crystal; symmetry; theory; calculated smallest direct gap [eV]
BiAsS3; Pnma; HISS; 1.902